Computed values

## Cu in the Σ = 5 (310) symmetric tilt boundary of fcc Ir, tilt axis [001], substituted for Ir, areal solute concentration 1.07 atoms/nm²
r2SCAN meta-GGA results
shortest Cu-Ir distance: 2.74 Å
Bader charge of the Cu solute: 0.40 e
expansion normal to the boundary, relative to the clean one: -0.01 Å